Task: estimate the DFT-HSE06 result for monoclinic Au$_3$AlSbAs (P2$_1$/m).
Answer: DOS within ~0.4 eV of E$_F$ 0.303 states/eV per atom

Q: What does mBEEF give for Pt3Te2 (R32)?
A: The mean atomic volume is 20.5 Å^3/atom.